DFT results

We ran r²SCAN on an In atom (bonded to 6 O at 2.06 to 2.43 Å) in amorphous In-Ga oxide (In:Ga = 1:1) (defect-free, quenched sample 2) (remark: such values missed their lab check, which had only other elements; a learned potential made the glass) and found that its C_Q(¹¹⁵In) is -211 MHz and its EFG asymmetry parameter η is 0.63.

When an In atom (bonded to 6 O; to 5 O without the defect; 1.99 Å from the defect) at an O vacancy (charge +2; the missing O was bonded to 2 In and 1 Zn; nearest metals In at 2.0 Å, In at 2.1 Å, Zn at 2.3 Å, Ga at 3.1 Å and Zn at 3.2 Å) in reduced-density amorphous InGaZnO4 (ρ = 5.24 g cm⁻³) is calculated with LAK on r2SCAN geometries (remark: such values missed their lab check, which had only other elements; a learned potential made the glass; includes a lasting rearrangement of the glass), the C_Q(¹¹⁵In) is 341 MHz.

We ran LAK on r2SCAN geometries on an In atom (bonded to 6 O at 2.09 to 2.52 Å) in amorphous ternary oxide containing indium and zinc in a mole ratio of 1 to 2 (defect-free, melt-quenched sample 1) (remark: such values missed their lab check, which had only other elements; a learned potential made the glass) and found that its C_Q(¹¹⁵In) is 310 MHz.

When an In atom (bonded to 6 O; 3.55 Å from the defect) at an O vacancy (charge 0; the missing O was bonded to 2 In and 2 Zn; nearest metals Zn at 1.8 Å, In at 1.9 Å, Zn at 2.2 Å, In at 2.5 Å and In at 2.9 Å) in a-In–Ga–Zn–O with cation ratio In:Ga:Zn = 2:1:2 is calculated with HSE06 on r2SCAN geometries (remark: such values missed their lab check, which had only other elements; a learned potential made the glass; it may ionize in a larger cell), the C_Q(¹¹⁵In) is 146 MHz.

When an In atom (bonded to 5 O; 2.61 Å from the defect) at an O vacancy holding two H (charge +2; as one H on metal and a hydroxyl; the missing O was bonded to 1 In and 3 Zn; nearest metals Zn at 1.7 Å, Zn at 2.2 Å, Zn at 2.2 Å, In at 2.5 Å and Zn at 3.0 Å) in a-In–Ga–Zn–O with cation ratio In:Ga:Zn = 2:1:3 is calculated with r²SCAN (remark: such values missed their lab check, which had only other elements; a learned potential made the glass), the C_Q(¹¹⁵In) is -220 MHz and the EFG asymmetry parameter η is 0.56.

We ran LAK on r2SCAN geometries on an In atom (with a share of the trapped electrons; neighbours O at 2.19, 2.20, 2.30, 2.32 and 2.32 Å; nearest metal In at 3.04 Å; 2.42 Å from the defect) at interstitial H (charge -1; as a hydroxyl; nearest metals In at 2.3 Å, Zn at 2.3 Å, In at 2.4 Å, In at 2.5 Å and In at 2.9 Å) in amorphous ternary oxide containing indium and zinc in a mole ratio of 2 to 1 (remark: such values missed their lab check, which had only other elements; a learned potential made the glass; it may ionize in a larger cell; metals trap two of the electrons, and in HSE06 such forms are almost never as stable as charge +1; includes a lasting rearrangement of the glass; the sign means little, as η is near 1) and found that its C_Q(¹¹⁵In) is 152 MHz and its EFG asymmetry parameter η is 0.94.

We ran HSE06 on r2SCAN geometries on an In atom (bonded to 5 O and 1 H; to 5 O without the defect; 1.98 Å from the defect) at interstitial H (charge -1; as H on metal; nearest metals Zn at 1.7 Å, In at 2.0 Å, In at 2.6 Å, Zn at 3.0 Å and Ga at 3.1 Å) in a-In–Ga–Zn–O with cation ratio In:Ga:Zn = 1:2:1 (remark: such values missed their lab check, which had only other elements; a learned potential made the glass; usually not the lowest form at this charge; the sign means little, as η is near 1) and found that its C_Q(¹¹⁵In) is -151 MHz.

When an In atom (bonded to 5 O; 2.68 Å from the defect) at an O vacancy holding one H (charge -1; as H on metal; the missing O was bonded to 3 In; nearest metals In at 1.5 Å, In at 2.2 Å, Ga at 2.5 Å, In at 2.7 Å and In at 3.5 Å) in a-In–Ga–Zn–O with cation ratio In:Ga:Zn = 3:1:2 is calculated with LAK on r2SCAN geometries (remark: such values missed their lab check, which had only other elements; a learned potential made the glass; it may ionize in a larger cell; metals trap two of the electrons, and in HSE06 such forms are almost never as stable as charge +1; includes a lasting rearrangement of the glass), the C_Q(¹¹⁵In) is -221 MHz.

When an In atom (bonded to 5 O; 3.41 Å from the defect) at interstitial H (charge +1; as a hydroxyl; nearest metals In at 2.6 Å, In at 2.7 Å, In at 2.8 Å, In at 2.9 Å and In at 3.1 Å) in amorphous form of In2O3 is calculated with HSE06 on r2SCAN geometries (remark: such values missed their lab check, which had only other elements; a learned potential made the glass), the C_Q(¹¹⁵In) is -150 MHz.

We ran HSE06 on r2SCAN geometries on an In atom (bonded to 5 O; 3.89 Å from the defect) at an O vacancy holding one H (charge -1; as H on metal; the missing O was bonded to 2 In and 2 Ga; nearest metals Ga at 2.0 Å, In at 2.1 Å, In at 2.2 Å, Ga at 2.2 Å and In at 3.5 Å) in a-In–Ga–Zn–O with cation ratio In:Ga:Zn = 3:2:1 (remark: such values missed their lab check, which had only other elements; a learned potential made the glass; metals trap two of the electrons, and in HSE06 such forms are almost never as stable as charge +1) and found that its C_Q(¹¹⁵In) is 307 MHz.

We ran HSE06 on r2SCAN geometries on an In atom (with a share of the trapped electrons; neighbours O at 2.09, 2.12, 2.19 and 2.25 Å; nearest metal Zn at 3.02 Å; 2.27 Å from the defect) at an O vacancy (charge 0; the missing O was bonded to 2 In and 2 Zn; nearest metals Zn at 2.1 Å, In at 2.3 Å, Zn at 2.3 Å, In at 2.5 Å and Zn at 2.9 Å) in a-In–Ga–Zn–O with cation ratio In:Ga:Zn = 5:1:6 (remark: such values missed their lab check, which had only other elements; a learned potential made the glass; it may ionize in a larger cell) and found that its C_Q(¹¹⁵In) is 211 MHz and its EFG asymmetry parameter η is 0.77.

We ran HSE06 on r2SCAN geometries on an In atom (bonded to 5 O; 2.99 Å from the defect) at interstitial H (charge -1; as H on metal; nearest metals In at 1.9 Å, In at 1.9 Å, In at 2.8 Å, In at 3.0 Å and In at 3.3 Å) in amorphous In-Ga oxide (In:Ga = 2:1) (remark: such values missed their lab check, which had only other elements; a learned potential made the glass; usually not the lowest form at this charge; includes a lasting rearrangement of the glass) and found that its C_Q(¹¹⁵In) is -138 MHz.

When an In atom (bonded to 6 O; 3.94 Å from the defect) at interstitial H (charge -1; as H on metal; nearest metals Zn at 1.9 Å, In at 1.9 Å, In at 2.1 Å, In at 3.2 Å and In at 3.3 Å) in a-In–Ga–Zn–O with cation ratio In:Ga:Zn = 2:2:1 is calculated with HSE06 on r2SCAN geometries (remark: such values missed their lab check, which had only other elements; a learned potential made the glass; usually not the lowest form at this charge), the C_Q(¹¹⁵In) is -108 MHz.

When an In atom (bonded to 5 O; 3.22 Å from the defect) at interstitial H (charge -1; as a hydroxyl; nearest metals In at 2.6 Å, In at 2.7 Å, In at 3.0 Å, Zn at 3.0 Å and In at 3.2 Å) in a-In–Ga–Zn–O with cation ratio In:Ga:Zn = 4:2:3 is calculated with r²SCAN (remark: such values missed their lab check, which had only other elements; a learned potential made the glass; metals trap two of the electrons, and in HSE06 such forms are almost never as stable as charge +1), the C_Q(¹¹⁵In) is -169 MHz and the EFG asymmetry parameter η is 0.69.

We ran HSE06 on r2SCAN geometries on an In atom (bonded to 6 O at 2.13 to 2.34 Å) in amorphous ternary oxide containing indium and zinc in a mole ratio of 5 to 1 (defect-free, melt-quenched sample 2) (remark: such values missed their lab check, which had only other elements; a learned potential made the glass) and found that its C_Q(¹¹⁵In) is -101 MHz.

When an In atom (bonded to 6 O; 3.83 Å from the defect) at an O vacancy holding two H (charge 0; as two H on metals; the missing O was bonded to 2 In and 2 Ga; nearest metals Ga at 2.1 Å, In at 2.1 Å, Ga at 2.2 Å, In at 2.5 Å and Ga at 3.3 Å) in amorphous In-Ga oxide (In:Ga = 3:1) is calculated with r²SCAN (remark: such values missed their lab check, which had only other elements; a learned potential made the glass), the C_Q(¹¹⁵In) is -44 MHz and the EFG asymmetry parameter η is 0.21.